Computed values

formula  space group  system  theory  result
HfRe2S3Se2Te  Cm  -  HSE06  theoretical electronic band gap 0.80 eV
TiIrAl$_{3}$  Pm$\bar{3}$m  neutral B in an interstitial position, 30-atom cell  r2SCAN  electronic density of states near the Fermi level (within about 0.4 eV) 0.545 states/eV per atom; spin polarization near the Fermi level 51.84 %; net magnetic moment of the simulation cell (spin only) 9.005 μ_B; maximum site-projected spin moment 1.045 μ_B